Calculated properties

Compound, Space group, Method, Formation energy [eV/atom]
EuAu2In4, #62, r2SCAN, -0.52
Li4BiSc3S8, #166, r2SCAN, -1.71
Y3Sc5S8, R-3m, r2SCAN, -2.15
C26H22Ag2F14O4S2, P-1, r²SCAN+rVV10, -0.60
SrNiAgGe2, #119, r2SCAN, -0.34
AcRu2B2, Fddd, r2SCAN, -0.53
Y3Ni7As4, #12, r2SCAN, -0.77
Nb6FeRu5, #12, r2SCAN, -0.21
Sc3ZrIn, #12, r2SCAN, -0.23
CaNiGe3, #65, r2SCAN, -0.46
MnCoGe, Pnma, r2SCAN, -0.22
HfPd5, Cmmm, r2SCAN, -0.64
TlNiSbS3, #11, r²SCAN+rVV10, -0.35
MnNpF6, Fm-3m, r²SCAN+U, -3.59
AuIn4, Ccce, r2SCAN, -0.16
Y3Zn7Ga4, #12, r2SCAN, -0.49
LaYCo2, Pmc21, r2SCAN, -0.01
Cs3Y2ZrTe6, #12, r²SCAN+rVV10, -1.48
CaCoRuGe2, #119, r2SCAN, -0.47
HfZr9Sn2, P4/mmm, r2SCAN, -0.24
Ca5Mg4Ag, #123, r2SCAN, -0.11
CsV2AsO8, P-3, r2SCAN, -2.16
Y2Cu2Ge3, #63, r2SCAN, -0.68
La3Ag4Au2, #12, r2SCAN, -0.51